CCSD(T)//ωB97X-D3(BJ) predicts that the reaction GaCl$_3$(C$_2$H$_4$)(g) + e⁻ → GaCl$_2$(C$_2$H$_4$)(g) + Cl⁻(g) (remark: not checked against measurements) has an E$_{th}$ (thermochemical, 0 K) of 0.63 eV.
PBE0-D3(BJ)//ωB97X-D3(BJ) predicts that the gas-phase dissociative electron attachment e⁻ + Ir(thd)(CO) → Ir(CO)⁻ + thd (thd: 2,2,6,6-tetramethyl-3,5-heptanedionato) (remark: not checked against measurements) has an E$_{th}$ (thermochemical, 0 K) of 2.52 eV.
CCSD(T)//ωB97X-D3(BJ) predicts that electron ionization of gaseous SbBr$_2$(NH$_2$) with neutral loss of SbBr$_2$ to leave NH$_2$⁺ and 2 free electrons (remark: not checked against measurements) has an E$_{th}$ (thermochemical, 0 K) of 13.94 eV.
ωB97M-V//ωB97X-D3(BJ) predicts that the gas-phase dissociative electron attachment e⁻ + [AlH3]2 → AlH3⁻ + AlH3 (remark: not checked against measurements) has an E$_{th}$ (thermochemical, 0 K) of 1.13 eV.
ωB97M-V//ωB97X-D3(BJ) predicts that the gas-phase dissociative electron attachment e⁻ + GaH(OH)2 → Ga(OH)2 + H⁻ (remark: not checked against measurements) has an E$_{th}$ (thermochemical, 0 K) of 2.61 eV.
PBE0-D3(BJ)//ωB97X-D3(BJ) predicts that the gas-phase dissociative ionization e⁻ + BHBr2 → BBr2 + H⁺ + 2 e⁻ (remark: not checked against measurements) has an E$_{th}$ (thermochemical, 0 K) of 17.86 eV.
ωB97M-V//ωB97X-D3(BJ) gives the process HfF$_3$(OH)(g) + e⁻ → HfF$_2$(OH)(g) + F⁺(g) + 2e⁻ (remark: not checked against measurements) an E$_{th}$ (thermochemical, 0 K) of 24.38 eV.
PBE0-D3(BJ)//ωB97X-D3(BJ) gives the gas-phase DI channel e⁻ + VOCl$_2$ → 2e⁻ + VCl$_2$⁺ + O (remark: not checked against measurements) an E$_{th}$ (thermochemical, 0 K) of 14.55 eV.